First-principles data

Crystal	Space group	Functional	Result
Ta₂NbRh	#40	r²SCAN	computed band gap with spin-orbit coupling 0.00 eV
ZrNb₂Al₅	#139	r²SCAN	shear modulus 75.8 GPa; Young's modulus 190 GPa; Poisson ratio 0.25; density 5.05 g/cm³; hydrostatic bulk modulus 129 GPa; universal anisotropy index 1.4
WMo2Se6	P-6m2	HSE	computed band gap 1.48 eV
B1 ScS	-	r²SCAN	permittivity at 633 nm (ε1) -5.9; permittivity at 633 nm (ε2) 2.2